Crystal, Space group, Functional, Result
ordered Hf0.25Zr0.75S2, I-42m, HSE06@PBE, computed energy gap 1.95 eV
ordered Ge0.125Si0.875, I-42m, GFN1-xTB (tight binding), V/N 22.3 Å³ per atom